formula; symmetry; case; functional; remark; result
Rh at the Σ7 (321)[-111] symmetric tilt grain boundary in bcc Mo; -; one solute atom per 0.93 nm²; RPBE; only its sign in r2SCAN was checked against measurements; ΔW_sep per solute atom (Rice-Wang), solute at the most stable site of either fracture surface, negative for embrittlement -0.20 eV
near-interface O vacancy in SiO2/Ge(001); -; 0.4 Å into the Ge from interface 2, at a site bonded to 2 Ge; TASK; "one site in one model; the same calculation in HSE06 missed its lab check"; effective correlation energy U_eff at charge state -1 -1.35 eV
threefold-coordinated Ga atom with one dangling bond and three N neighbours, near the interface between SiO2 and the polar faces of GaN; -; 0.7 Å into the GaN from interface 1, the Ga face, (0001), of GaN against SiO2, total charge 0, reaction: Ga• + H2S → Ga-SH + H; LC-ωPBE; "one path at one site in one model; the dangling bond's spin starts on another atom; a route with other bond changes is lower; the released atom ends up bonded, not free; not checked against measurements"; "Ea,fwd 1.77 eV; reverse barrier 1.16 eV"
beta-Ga2O3; C2/m; Li on Ga's site next to Ti on Ga's site, charge 0, spin 1/2, on the Ga site with 4 O at a mean 1.84 Å and the Ga site with 6 O at a mean 2.00 Å, about C1 symmetry, nucleus: Ga with 6 O at 1.92 to 2.08 Å, 2.01 Å from the atom with the most spin; HSE; the isotropic part lacks core polarization; "⁶⁹Ga isotropic hyperfine coupling -56.9 MHz; b(⁶⁹Ga) (axial hf term, A∥ = a + 2b) -0.44 MHz"
rutile GeO2; P42/mnm; As on Ge's site next to F on O's site, charge +1, spin 1/2, about Cs symmetry, nucleus: O with 2 Ge at 1.86 to 1.94 Å and 1 As at 1.94 Å, 1.94 Å from the atom with the most spin; HSE; this charge is never the stable one; "¹⁷O hyperfine coupling (Axx + Ayy + Azz)/3 -116 MHz; anisotropic ¹⁷O hyperfine coupling constant b (A∥ = a + 2b) -21.2 MHz; nuclear quadrupole coupling constant of ¹⁷O 9.00 MHz; asymmetry of the EFG tensor 0.11; net unpaired spin inside the atomic Voronoi polyhedron 0.128 electrons; PAW-sphere s spin population of the atom 0.013 electrons"
the first transition state in the aqueous cleavage of the Si-H bond of Si(SiH3)(OH)2-H (a cluster model of silicon) by NH2O⁻; -; "3 further explicit waters, etchant at 1 mol/L, associative path; at this point: Si-O forms and H transfer"; B3LYP-D4/C-PCM; -; "distance between the central Si and the leaving H 1.485 Å; imaginary frequency magnitude 284 cm^-1; length of the forming Si–O bond 2.957 Å; entering group–reaction centre–leaving group angle 82 degrees"
molybdenite (MoS2); #194; N-Ti pair (NS–TiMo), 2H polytype, at the measured lattice, charge -1, Cs symmetry, local vibrational mode: the 4th highest of 5, mostly of atoms other than the defect's N, in a phonon gap; r²SCAN; its lab check passed, but had no case like this; Δω_harm (¹⁴N → ¹⁵N at the defect N) -0.6 cm^-1
amorphous phase of In-Ga-Zn-O with 2:1:3 cation stoichiometry; -; "O atom (bonded to 2 In, 1 Ga and 1 Zn; 3.56 Å from the defect) at an O vacancy (charge 0; the missing O was bonded to 1 In and 2 Zn; nearest metals Zn at 1.2 Å, In at 1.8 Å, Zn at 2.5 Å, Zn at 3.3 Å and Zn at 3.3 Å)"; LAK on r2SCAN geometries; "such values missed their lab check; a learned potential made the glass"; C_Q(¹⁷O) 1.80 MHz
Mo(CH3NCH2)(N(CH3)2) adsorbed on Si-terminated Mo3Si(110) precovered with 14.8 Si per nm²; -; slab cell with a surface area of 1.35 nm²; rev-vdW-DF2; "this method missed its lab check on clean surfaces; the surface itself rearranges; the layer has a lower arrangement that the search missed"; "ΔEf [Mo(s), CH4(g), NH3(g), H2(g) reference] 3.05 eV; adsorption energy relative to that on the clean surface (positive = destabilized) 0.46 eV"
rearranged form of bare β-Si3N4(0001); -; one impact of a neutral 5 eV H atom, incident along the normal, aimed at a point 0.1 Å from the highest Si atom, on a line that passes 0.10 Å from Si 0.6 Å below the top and 1.66 Å from N at the top, slab at 0 K, depths below the host's highest atom, negative above it; r2SCAN molecular dynamics; one trajectory, not a mean; "slab kinetic energy at 12.2 fs 0.41 eV; slab kinetic energy at 14.3 fs 0.31 eV; slab kinetic energy at 56.2 fs 0.18 eV"
amorphous SiOCN with 11% H and one added Ru atom; -; defect charge 0, ensemble average over cells; r2SCAN+rVV10 on r2SCAN geometries; "not checked against measurements; the glass is a bond-switching model; a saddle is unconfirmed; an electronic state is unsure; a lower path may be missing"; Em for migration 10 Å away from the lowest-energy site 2.45 eV
cubic Y2O3; #206; Y-site Ca (CaY), charge 0, spin 1/2, on the Y site with 6 O at a mean 2.28 Å, about C1 symmetry, nucleus: O with 4 Y at 2.25 to 2.33 Å, 2.84 Å from the atom with the most spin; DD-PBE0 on HSE06 geometries; a lower, rearranged state exists; "¹⁷O hyperfine coupling (Axx + Ayy + Azz)/3 -6.89 MHz; anisotropic ¹⁷O hyperfine coupling constant b (A∥ = a + 2b) -9.35 MHz; net unpaired spin inside the atomic Voronoi polyhedron 0.053 electrons"
Cu; #225; substitutional-interstitial Co-H pair (Co on the Cu site), supercell of 108 sites, pair distance 3.15 Å, 3 shared host neighbours, H with 6 neighbouring Cu; r²SCAN; -; "excess relaxation volume of the pair over the two separated defects combined 0.0 Å^3; maximum host-atom displacement 0.04 Å; Bader charge on Co 0.19 e; minimum Co-Cu distance 2.52 Å; off-centre shift of cobalt relative to its lattice site 0.02 Å; Bader charge on H -0.28 e"
amorphous HfO2 capacitor with TiN(001) electrodes; -; "N atom (bonded to 6 Ti at 2.05 to 2.20 Å; bonded to the added Ti; in the electrode's outer plane) at Ti on Hf's site (2.1 Å into the amorphous HfO2 from the electrode's outer plane) in a stack"; PBEsol ΔSCF on r2SCAN geometries; "atoms' shifts narrowly missed their lab check; one small model of the interface; the stack has a lower, rebuilt form"; "N 1s BE shift vs. the same atom without the defect 0.13 eV; contribution of initial-state effects to the nitrogen 1s XPS shift compared with the same atom without the defect 0.17 eV; final-state relaxation contribution to the N 1s BE shift vs. the same atom with no defect -0.04 eV"
Li-Ti co-doped wurtzite GaN with 12.5% Li and 25% Ti on the cation sites; -; cell relaxed to zero stress, single Ga30Ti12Li6N48 SQS, all units switched together via the layered hexagonal phase; GGA-PBEsol; "the same calculation in r2SCAN+rVV10 missed its lab check; real films switch at far lower fields"; "forward intrinsic coercive field (maximum-slope estimate from the switching path) 14.1 MV/cm; intrinsic coercive field from max. dE/dP along the path, backward switching 16.2 MV/cm"
Co(CH2CHCH2)(CO)2 + CH4 → CoH(CH2CHCH2)(CH3)(CO)2 (gas phase, oxidative addition); -; -; ωB97X-D3(BJ); "a species has a lower, rearranged form; the path may end in a higher isomer of the product"; "ΔSr(T = 298 K, P = 1 bar) -144.9 J/(mol K); zero-point energy correction to the reaction enthalpy 4.0 kJ/mol"